Simulation summary

## bare alpha-Al₂O₃ (0001), surface Al atom (bonded to 3 O, and to N of the adsorbate; 0.5 Å above the adsorbate-free surface's top heavy atom) beside the adsorbed product of the step SiMe3(NMe2) → SiMe3* + NMe2*, θ = 0.73 nm⁻²
HSE06 ΔSCF on r²SCAN+rVV10 geometries results
remark: its lab check passed, but had no case like this; its calibration, in a metal, may not carry over; the product may have lower forms
Al 2p3/2 core-level binding energy (CLBE, from the surface's pre-adsorption vacuum level, aligned to one measured peak): 77.02 eV